DFT results

We ran r2SCAN+rVV10 on an isolated slab with 6 metal-atom layers built from bulk antipolar Pbca ZrO2 in the (001) orientation (indexed on a 10.1 × 5.3 × 5.1 Å cell, bare, doped with 1 Si for Zr per 53 Å² cell, dopants in the outermost cation layer) (remark: this method missed its lab check) and found that its Si segregation energy relative to the slab centre (negative if favourable) is -2.386 eV per Si. We ran r2SCAN on r2SCAN+rVV10 geometries on a free-standing (001) film of 6 cation layers cut from antipolar orthorhombic (Pbca) HfO2 (indexed on a 10.0 × 5.2 × 5.0 Å cell, bare, doped with 1 Si for Hf per 52 Å² cell, dopants in the second cation layer) (remark: the same calculation in r2SCAN+rVV10 missed its lab check; includes a lasting rearrangement of the host) and found that its Si segregation energy relative to the slab centre (negative if favourable) is -1.418 eV per Si.